Computed values

With r2SCAN on r2SCAN+rVV10 geometries, we obtain for a surface Al atom (bonded to 4 O, and to O of the adsorbate; 1.8 Å below the adsorbate-free surface's top heavy atom) beside intact adsorbed Hf(OiPr)4 on amorphous Al2O3 with 7.2 OH groups/nm² (adsorbed at an areal density of 0.45/nm²) (remark: one small patch, and a learned potential made the glass; the surface is metastable, as it has a lower form) a Bader charge on Al in the ground state of 2.52 e and a net Bader charge of the core-ionized aluminum atom, core-hole charge included of 2.96 e. Calculations on a surface Al atom (bonded to 3 N, and to N of the adsorbate; level with the adsorbate-free surface's top heavy atom; one of 3 alike) beside the adsorbed product of the step Ti(NMe2)4 → Ti(NMe2)3* + NMe2* on clean AlN(10-10) (adsorbed at an areal density of 1.08/nm²) with r2SCAN on r2SCAN+rVV10 geometries (remark: the product may have lower forms) yield a Bader charge on Al in the ground state of 2.40 e, a net Bader charge of the core-ionized aluminum atom, core-hole charge included of 2.68 e and a difference between the highest and lowest initial-state Al 2p3/2 shifts of like atoms of 0.55 eV. With r2SCAN on r2SCAN+rVV10 geometries, we obtain for an Al atom (in AlCl2; bonded to 2 Cl, and to 2 Al of the surface) of the adsorbed product of the step AlCl3 → AlCl2* + Cl* on bare Al(111) (coverage 0.91 per nm²) (remark: the product may have lower forms) a Bader charge on Al in the ground state of 1.17 e, a net Bader charge of the core-ionized aluminum atom, core-hole charge included of 0.39 e and a ΔN_Bader of the adsorbate (core-hole state minus ground state, overestimates charge transfer) of 1.57. Calculations on an added Al atom (bonded to 1 O at 1.93 Å and 8 Mo at 2.71 to 3.14 Å; in the electrode's outer plane) at Al on Mo's site (in the electrode's outer plane) in a stack of monoclinic HfO2(010) between molybdenum(110) electrodes with r²SCAN (remark: one small model of the interface) yield a Bader charge on Al in the ground state of 1.15 e.